DFT results

| crystal | system | method | remark | E<sub>k</sub>(slab) after 1.2 fs [eV] | E<sub>k</sub>(slab) after 9.7 fs [eV] | E<sub>k</sub>(slab) after 18.1 fs [eV] | E<sub>k</sub>(slab) after 26.6 fs [eV] | E<sub>k</sub>(slab) after 34.9 fs [eV] | E<sub>k</sub>(slab) after 42.9 fs [eV] |
|---|---|---|---|---|---|---|---|---|---|
| Si(100)-(2×1) with Cl-saturated dimers (1 Cl on each dimer Si) | one impact of a neutral 5 eV F atom, incident along the normal, on a line that passes 1.91 Å from Si 1.2 Å below the top and 0.14 Å from Si 2.5 Å below the top, slab at 0 K, depths below the host's highest atom, negative above it | r2SCAN molecular dynamics | the total energy wasn't well conserved; one trajectory, not a mean | 0.00 | 0.01 | 0.02 | 0.01 | 0.02 | 0.05 |